At the r2SCAN+rVV10 level, (ZrO2)0.83(BaO)0.17 glass (remark: a learned potential made the glass; this method failed its lab check; its conductivities tend to be low) shows a Allen-Feldman thermal conductivity (100 K) of 0.422 W/(m K), a Allen-Feldman thermal conductivity (150 K) of 0.584 W/(m K), a Allen-Feldman thermal conductivity (200 K) of 0.698 W/(m K), a Allen-Feldman thermal conductivity (250 K) of 0.776 W/(m K), a Allen-Feldman thermal conductivity (400 K) of 0.896 W/(m K) and a Allen-Feldman thermal conductivity (500 K) of 0.932 W/(m K).